DFT results

Ni3Au3Sn2 [Pm] | PBEsol | density ρ 13.31 g/cm^3 | average nearest-neighbor distance ⟨dNN⟩ 2.588 Å | unit cell dimension a 5.436 Å | unit-cell edge length b 4.232 Å | c 5.450 Å | lattice angle β of the conventional cell 92.15 deg
ZrSnS₄, nanosheet, +1% in-plane biaxial strain | WC | energy difference ΔE with respect to the unstrained lattice 1.737 meV atom⁻¹ | average in-plane stress (tensile positive) 0.805 N/m
rubidium germanium iodide (RbGeI₃) [P2₁/m] | PBEsol | theoretical direct band gap 2.225 eV
Sr₂ZrVO₆ [P4/mmm], ε_biax = +1.5% in the (001) plane | HSE06 | magnetic moment 0.10 μB per atom
In4GaAl3N8 [Cm], +1% biaxial strain in the (001) plane | PBE | unit cell dimension a 22.79 Å | unit-cell edge length b 3.380 Å | c 5.813 Å | density ρ 5.542 g/cm^3 | average nearest-neighbor distance ⟨dNN⟩ 1.993 Å | d_min(Ga–first shell) 1.988 Å
W₃MoS₆Se₂ [Imm2], ε_biax = +2% in the (010) plane | LDA | CBM effective mass 0.52 m_0
NbVC [P3m1], ε_biax = +1.5% in the (112̄0) plane | PBE | density of states within about 0.2 eV of the Fermi energy 0.551 states/eV per atom
ordered Mg₀.₂₅Zn₀.₇₅S [P3m1], ε_biax = +1.5% in the (0001) plane | PET-OMat-S (machine-learned potential) | atomic volume 21.3 Å³/atom
Nb2C [P-3m1], +1% biaxial strain in the (0001) plane | PBE (remark: without LO-TO splitting) | ω_max(Γ) 592 cm-1
zinc metavanadate (ZnV₂O₆) [C2], ε_biax = +1.5% in the (001) plane | PBEsol (remark: doubtful) | hole effective mass mh* harmonically averaged over directions 2.309 m_0
LaLiOS [P4/nmm] | PBE+D3(BJ) | unit cell dimension a 3.982 Å | c 8.553 Å | density ρ 4.749 g/cm^3 | average nearest-neighbor distance ⟨dNN⟩ 2.383 Å
CoCr2O4 [F-43m] | r2SCAN | unit cell dimension a 8.338 Å | density ρ 5.199 g/cm^3 | average nearest-neighbor distance ⟨dNN⟩ 1.974 Å | d_min(Co–first shell) 1.966 Å | distance from Co to its farthest first-shell neighbor 1.967 Å [experiment: CoCr2O4 (Fd-3m): density 5.14 g/cm³ (298 K)]